DFT results

crystal, case, method, remark, result
"freestanding HfO2 membrane with (011) faces and 8 cation layers, derived from the polar oIII polymorph (Pca2_1)", "c-axis polarization, 3 H2O added to each side of the slab, in-plane cell area 37 Å²", r2SCAN+rVV10, "this method missed its lab check; includes the effect of the field from its faces' net charge; rough, as the bare film leaves this phase", "energy change from the bare film (per H2O taken up, negative if favorable) -1.326 eV"
"freestanding ZrO2 membrane with (001) faces and 6 cation layers, derived from the polar oIII polymorph (Pca2_1)", "spontaneous polarization along c, positive termination gains 1 F⁻ and negative termination has 1 O swapped for F, both per 27 Å²", r2SCAN+rVV10, "not checked against measurements; rough, as the bare film leaves this phase", "energy change from the bare film (per pair of charges put on the faces, taking up HF and giving off H2O, negative if favorable) -2.313 eV"
a free-standing (100) film of 8 cation layers cut from tetragonal (P42/nmc) Hf0.5Zr0.5O2, "indexed on a 3.6 × 3.6 × 5.2 Å cell, Hf and Zr in alternate planes, with 1 H2O taken up on each face per 37 Å² cell", r2SCAN on r2SCAN+rVV10 geometries, "the same calculation in r2SCAN+rVV10 missed its lab check; it may have no barrier to the lower form; rough, as the bare film leaves this phase; only metastable", "energy change from the bare film (per H2O taken up, negative if favorable) -1.447 eV"